compound; space group; method; cell volume per atom [Å³/atom]
CrB-type ScSi; Cmcm; PET-OMAD-S (machine-learned potential); 17.6